With r2SCAN+SOC, we obtain for hexagonal Nb3N [P-6m2] a density of states within about 0.2 eV of the Fermi level of 0.707 states/eV per atom and a mean Fermi velocity of 4.018 10⁵ m/s. With HSE06, we obtain for tetragonal CaFe2Al3 [P4/mmm] (+1.12% shear strain between [110] and [001]) a density of states within about 0.2 eV of the Fermi level of 0.242 states/eV per atom, a spin polarisation near the Fermi level of -0.22 %, a largest spin moment on one atom of 2.771 μB, an energy relative to the unstrained cell of 0.324 meV/atom and a shear stress of 0.556 GPa. Calculations on cubic BaSrAuAs [F-43m] with r²SCAN (remark: without LO-TO splitting) yield a highest zone-center phonon of 109 cm⁻¹. Calculations on defect chalcopyrite CdAl2Se4 [I-4] with Hartree-Fock yield a lowest optical phonon at the zone centre (negative if imaginary) of 72.58 cm⁻¹. With AM05, we obtain for monoclinic Ca2N2H [C2/c] a density of states within about 0.2 eV of the Fermi level of 0.322 states/eV per atom. With GGA-PBEsol, we obtain for orthorhombic GeSnO4 [Pmmm] a calculated band gap of 0.70 eV. Calculations on orthorhombic Li2Ga [Cmcm] with GGA-PBEsol yield a density of 3.094 g/cm³. Calculations on tetragonal NaIn3P2Te2 [P-4m2] with GGA-PBEsol yield a calculated smallest direct gap of 0.423 eV.